compound  space group  case  method  remark  result
NaAgCdSiO4  I-4, tetragonal  -  SevenNet-l3i5 (machine-learned potential)  -  min. optical phonon freq. at Γ (imag. as negative) 52.46 cm^-1
Mo3Ru  Immm  on the lattice of Nb3Ru  HSEsol+SOC  -  D(E) averaged from about 0.2 eV below to about 0.2 eV above EF 0.718 states/eV per atom; average Fermi velocity 4.990 10⁵ m/s
CaMgSe2  P4/mmm, tetragonal  -  WC  -  cell volume per atom 23.0 Å³ per atom
PbMn2I6  C2/m, monoclinic  -  rVV10  -  ΔHf -0.79 eV/atom
NaGaAs  C2/m, monoclinic  at 3 GPa  DFT (PBEsol)  -  cell volume per atom 21.4 Å³ per atom
SnGeSi  P-3m1  -  DFT-LDA  -  D(E) averaged from about 0.2 eV below to about 0.2 eV above EF 0.046 states/eV per atom
Ba2SnPbO6  R3, rhombohedral  -  DFT (r2SCAN)  -  ΔHf -2.10 eV/atom
BaPb2SnTe4  P2/m, monoclinic  -  hybrid DFT (HSE06)  -  ΔHf -0.78 eV/atom
B5P3AsSb  R3m  -  DFT (r2SCAN)  doubtful  mean κ_lat (T = 300 K) 153.7 W m⁻¹ K⁻¹; lattice contribution to the c-axis thermal conductivity at 300 K 49.31 W m⁻¹ K⁻¹; κl,avg (300 K, no isotope scattering) 170.8 W m⁻¹ K⁻¹
In2ZrH6  P-3m1, trigonal  -  r2SCAN+rVV10  -  ΔHf 0.19 eV/atom
Pb7Se4Te3  R3m  -  DFT (PBEsol)  doubtful  directional harmonic mean hole mass ⟨1/mh*⟩⁻¹ 0.111 m_0
Li5AgCu4  Cmmm  -  HISS  -  cell volume per atom 14.5 Å³ per atom
CuNiGe3O8  Cm, monoclinic  -  r2SCAN+rVV10  -  highest spin moment of any atom 1.674 μ_B
Al5P2As2Sb  Imm2, orthorhombic  at 2 GPa  DFT (r2SCAN)  -  a 3.996 Å; b-axis lattice constant 3.997 Å; c lattice constant 28.18 Å; mass density 3.457 g/cm3; average nearest-neighbor distance 2.427 Å; min. P–1NN distance 2.383 Å
Rb2AgCuTe2  P-6m2, hexagonal  -  DFT (r2SCAN)  without LO-TO splitting  highest Γ-point phonon frequency 164 cm^-1
Ca3Cd2  Immm, orthorhombic  -  PET-OMAD-S (machine-learned potential)  -  cell volume per atom 30.4 Å³ per atom